Calculated properties

HSE predicts that Fe1 Nb1 O6 Ta1 in Cm has a mass density of 6.312 g/cm3, an average nearest-neighbor distance ⟨d_NN⟩ of 1.870 Å, a lattice parameter a of 9.833 Å, a lattice constant b of 3.773 Å, a c-axis lattice parameter of 6.647 Å and a β angle of the conventional unit cell of 114.7 deg.

r²SCAN predicts that NbVO4 in Pmc21 has a mass density of 4.713 g/cm3, an average nearest-neighbor distance ⟨d_NN⟩ of 1.950 Å, a lattice parameter a of 3.043 Å, a lattice constant b of 4.894 Å, a c-axis lattice parameter of 9.832 Å and an average distance from V to its 6 nearest neighbors of 2.019 Å.

r²SCAN gives Ge1 O7 Sc2 Si1 in Imma a mass density of 4.741 g/cm3, an average nearest-neighbor distance ⟨d_NN⟩ of 1.871 Å, a lattice parameter a of 6.673 Å, a lattice constant b of 6.709 Å, a c-axis lattice parameter of 9.469 Å and an average distance from Si to its 6 nearest neighbors of 1.783 Å.

r2SCAN+rVV10 gives Hf1 Se8 Ta2 Ti1 in P-1 a mass density of 7.371 g/cm3, an average nearest-neighbor distance ⟨d_NN⟩ of 2.590 Å, a lattice parameter a of 7.130 Å, a lattice constant b of 7.150 Å, a c-axis lattice parameter of 7.166 Å and an average distance from Ti to its 6 nearest neighbors of 2.579 Å.

r²SCAN predicts that Fe6 In2 Pb3 Sn1 in Imm2 (remark: not the ground state) has a mass density of 9.247 g/cm3, an average nearest-neighbor distance ⟨d_NN⟩ of 2.701 Å, a lattice parameter a of 5.396 Å, a lattice constant b of 9.280 Å, a c-axis lattice parameter of 9.360 Å and an average distance from Sn to its 6 nearest neighbors of 2.760 Å.

HSE predicts that As1 Rh2 Sb1 Zr2 in P-4m2 has a mass density of 8.318 g/cm3, an average nearest-neighbor distance ⟨d_NN⟩ of 2.659 Å, an average distance from Sb to its 4 nearest neighbors of 2.689 Å and an average distance from As to its 4 nearest neighbors of 2.644 Å.

r²SCAN predicts that Cr3 Mo1 Ti2 V10 in Pmmm has a mass density of 6.654 g/cm3, an average nearest-neighbor distance ⟨d_NN⟩ of 2.570 Å, a lattice parameter a of 5.974 Å, a lattice constant b of 5.983 Å, a c-axis lattice parameter of 5.984 Å and an average distance from Mo to its 8 nearest neighbors of 2.630 Å.

GGA-PBEsol predicts that Fe5 Pt1 in P-1 has a mass density of 10.92 g/cm3, an average nearest-neighbor distance ⟨d_NN⟩ of 2.452 Å and an average distance from Pt to its 12 nearest neighbors of 2.660 Å.

r²SCAN gives La3 O6 Sc1 in R3 a mass density of 5.896 g/cm3, an average nearest-neighbor distance ⟨d_NN⟩ of 2.219 Å, a lattice parameter a of 6.016 Å, a c-axis lattice parameter of 15.04 Å, an average distance from La to its 6 nearest neighbors of 2.448 Å and an average distance from Sc to its 6 nearest neighbors of 2.158 Å.

Experimentally, K2HfF6 (C2/c) has a density of 4.76 g/cm³. r²SCAN gives K2HfF6 in P-62m a mass density of 5.051 g/cm3, an average nearest-neighbor distance ⟨d_NN⟩ of 2.228 Å, a lattice parameter a of 6.407 Å, a c-axis lattice parameter of 3.428 Å and a mean nearest-neighbor distance d_NN(F) of 2.135 Å.

r²SCAN gives Ag1 Al3 Cu3 in P1 a mass density of 6.562 g/cm3, an average nearest-neighbor distance ⟨d_NN⟩ of 2.571 Å, a lattice parameter a of 4.626 Å, a lattice constant b of 4.659 Å, a c-axis lattice parameter of 4.688 Å and an average distance from Ag to its 12 nearest neighbors of 2.721 Å.

GGA-PBEsol predicts that As1 Cd1 Ge1 P1 in P1 has a mass density of 5.006 g/cm3, an average nearest-neighbor distance ⟨d_NN⟩ of 2.409 Å, an average distance from P to its 4 nearest neighbors of 2.464 Å and an average distance from As to its 4 nearest neighbors of 2.545 Å.